First-principles data

C2 Si1 Ti1 (P3m1) was studied in rSCAN, where its calculated band gap equals 1.17 eV.